Calculated properties

r²SCAN gives the antimony interstitial in CoSi2 in No. 225 a defect relaxation volume (192-site supercell) of 21.7 Å³, a minimum interatomic distance between the defect atom and Co of 2.57 Å and a Bader charge on the Sb point-defect atom of 0.42 e.